According to LDA, PtPd4Cu4 (I4/mmm) (remark: doubtful: it includes the strain energy of another functional's geometry) has a formation enthalpy of 0.0 eV/atom.
According to PBEsol, Ir₄Rh₄Zn₄AlIn₃ (P4̄3m) has a formation enthalpy of -0.3 eV/atom.
According to MACE-MPA-0 (machine-learned potential), TaNbO₅ (Pmc2₁) has a formation enthalpy of -2.8 eV/atom.
According to SCAN, Sr5Bi2O2 (P4/mmm) has a formation enthalpy of -1.9 eV/atom.
According to r2SCAN, WIr₂Al₈ (Immm) has a formation enthalpy of -0.6 eV/atom.
According to PET-MAD-S 1.6 (machine-learned potential), K₂MgZrSe₃S (Pm) has a formation enthalpy of -1.6 eV/atom.
According to HSE06, MgB₂S₄ (I4/m) has a formation enthalpy of -0.7 eV/atom.
At the r2SCAN level, Ti₂TaAl₃ (Cmmm) shows a formation enthalpy of -0.4 eV/atom.
According to MACE-MPA-0 (machine-learned potential), Na₂TcI₆ (R3̄) (remark: doubtful: it includes the strain energy of another functional's geometry) has a formation enthalpy of -0.7 eV/atom.
According to HSE06, Na₃Li₂SbO₅ (Cm) has a formation enthalpy of -1.7 eV/atom.
According to HSE06, W₂IrRh (I4/mmm) (remark: doubtful: it includes the strain energy of another functional's geometry) has a formation enthalpy of -0.3 eV/atom.
At the r2SCAN+rVV10 level, Sr2Pb4I11Br (Pm) shows a formation enthalpy of -1.4 eV/atom.
At the r2SCAN level, B4CO4 (I-4) shows a formation enthalpy of -1.8 eV/atom.
According to rSCAN, Cs₂La₂SnPbF₁₂ (P3) (remark: doubtful: it includes the strain energy of another functional's geometry) has a formation enthalpy of -3.5 eV/atom.
At the rev-vdW-DF2 level, CsCl-type LuCd (Pm-3m) (remark: doubtful: it includes the strain energy of another functional's geometry) shows a formation enthalpy of -0.3 eV/atom.
According to HSE06, Ag₂HgSnS₂Se₂ (Fmm2) has a formation enthalpy of -0.3 eV/atom.